[r2SCAN+U] strontium chromium fluoride (SrCrF6) in C2/m: mean spins with what they induce (Cr) = 2 μB
[r2SCAN] Mg-Al compound Mg2Al17 in R-3m: mean Bader charge (Mg) = 1.50 e, mean Bader charge (Al) = -0.18 e
[r2SCAN] rhodium gallium germanide (Rh4GaGe3) in R3: mean Bader basin volume (Rh) = 15.8 Å³, mean Bader basin volume (Ga) = 11.6 Å³, mean Bader basin volume (Ge) = 13.1 Å³
[r2SCAN+rVV10] Ba2InSbS5 in Cmc2_1: field gradient Vzz (In) = 6.67 ×10²¹ V/m², field gradient's asymmetry (In) = 0.64, quadrupole coupling size (In) = 125 MHz, highest NQR line (In) = 20.0 MHz, field gradient Vzz (Sb) = -17.4 ×10²¹ V/m², field gradient's asymmetry (Sb) = 0.01
[r2SCAN] La-Au-Ga-Al compound La2Au4GaAl3 in P-4m2: field gradient Vzz (La) = 5.83 ×10²¹ V/m², field gradient's asymmetry (La) = 0.24, quadrupole coupling size (La) = 29.0 MHz, highest NQR line (La) = 6.18 MHz, field gradient Vzz (Ga) = -2.49 ×10²¹ V/m², field gradient's asymmetry (Ga) = 0.00
[r2SCAN] Ta-Fe-Pd compound Ta2FePd in P4/mmm: resistivity times mean free path along worst axis = 16.2 ×10⁻¹⁶ Ω m², spin polarisation of current = 27 %
[r2SCAN] La-Y-Au-Zn compound LaYAuZn in F-43m: electrons per atom (filled shells, Au 5d) = 9.5, band centre from the Fermi level (filled shells, Au 5d) = -4.92 eV, electrons per atom (filled shells, Zn 3d) = 9.9, band centre from the Fermi level (filled shells, Zn 3d) = -7.34 eV
[r2SCAN] Hf-Pt-Al compound Hf3Pt2Al4 in C2/m: nearest neighbours (Pt–Al) = 2.52 Å, nearest neighbours (Hf–Pt) = 2.79 Å, nearest neighbours (Hf–Al) = 2.84 Å
[r2SCAN+U] copper magnesium nickel oxide (Cu3MgNi4O12) in Im-3: mean Bader basin volume (Cu) = 8.5 Å³, mean Bader basin volume (Mg) = 5.5 Å³, mean Bader basin volume (Ni) = 6.9 Å³, mean Bader basin volume (O) = 10.1 Å³
[r2SCAN+rVV10] C22H20Ag2F6N4O6S2 in P-1: energy above hull = 322 meV/atom, cohesive energy = 4.76 eV/atom, density = 2.20 g/cm³
[r2SCAN] Ta-Mo-Fe compound TaMoFe4 in F-43m: colour CIELAB (L*) = 82, colour CIELAB (a*) = -1, colour CIELAB (b*) = 0.00, colour CIELAB (C*) = 1
[r2SCAN+rVV10] Tl2ErYSe4 in P2/m (remark: 4f levels left out): energy above hull = 0.0 meV/atom, density = 7.21 g/cm³, formation energy with spin-orbit coupling = -1.571 eV/atom
[r2SCAN+U] barium zinc iron oxide (Ba2ZnFeO6) in Fm-3m: highest NQR line (O) = 2.12 MHz
[r2SCAN] Sc-Ru-Zn compound Sc2RuZn3 in P6_3/mmc: interband ε2 (3 eV) = 14, interband ε2 (5 eV) = 7.1
[r2SCAN] Sc4SiS2 in Cmcm: elastic constant (C44) = 40.8 GPa, elastic constant (C55) = 55.6 GPa, elastic constant (C66) = 82.5 GPa
[r2SCAN] scandium chromium boride (ScCrB4) in Pbam: quadrupole coupling size (Cr) = 6.54 MHz, highest NQR line (Cr) = 3.50 MHz
[r2SCAN] K2Cr2HAsO10 in P3_2: mean Bader basin volume (K) = 19.4 Å³, mean Bader basin volume (Cr) = 7.5 Å³, mean Bader basin volume (H) = 1.3 Å³, mean Bader basin volume (As) = 8.0 Å³, mean Bader basin volume (O) = 18.5 Å³
[r2SCAN] La4CNCl2 in P2/m: states at the Fermi level = 0.32 per eV per atom
[r2SCAN] Pd-Au-Ga compound PdAuGa in P-62m: permittivity at 633 nm (ε1) = -3.9, permittivity at 633 nm (ε2) = 27
[r2SCAN] Pd3PtAu12 in P4/mmm: resistivity times mean free path along worst axis = 10.7 ×10⁻¹⁶ Ω m²
[r2SCAN+rVV10] Ag2GeTe3 in Cmc2_1: bulk modulus = 46 GPa
[r2SCAN] Sc5PS4 in Immm: plasma frequency = 5.62 eV, rms Fermi velocity = 6.81 ×10⁵ m/s, resistivity times mean free path = 11.1 ×10⁻¹⁶ Ω m², lowest plasma frequency = 5.22 eV, highest plasma frequency = 6.06 eV, resistivity times mean free path along best axis = 9.65 ×10⁻¹⁶ Ω m²
[r2SCAN+U] V3O5F3 in Cc: other spins edge below the valence band top = 1.70 eV, other spins edge above the conduction band bottom = 0.56 eV
[r2SCAN+rVV10] strontium tin nitride (Sr2SnN) in Cmcm: states at the Fermi level per eV per atom of its element (Sr 4d) = 0.073, states at the Fermi level per eV per atom of its element (Sn 5s) = 0.050, states at the Fermi level per eV per atom of its element (Sn 5p) = 0.49, states at the Fermi level per eV per atom of its element (N 2p) = 0.20